Compound & Symmetry & Method & Energy of formation [eV/atom] & experiment \\
\hline
LaP$_{3}$O$_{9}$·3H$_{2}$O & P-6 & r²SCAN+rVV10 & -2.1 & - \\
VO$_{2}$(M2) & - & r²SCAN+U & -2.5 & V2O4 (alpha, P21/c): formation enthalpy -1427.2 kJ/mol (298 K) \\
Nb2Co3Sn2 & P-4m2 & r2SCAN & -0.1 & - \\
YCo3Ni2 & P6/mmm & PBE & -0.2 & - \\
VHfSi & I4/mmm & r2SCAN & -0.8 & - \\
Sn$_{2}$Cu$_{5}$S$_{7}$ & C2 & PBE & -0.3 & - \\
W$_{5}$Ta$_{3}$B$_{7}$ & Amm2 & r2SCAN & -0.5 & - \\
VLi$_{3}$S$_{4}$ & Pmn2$_{1}$ & r2SCAN & -1.2 & - \\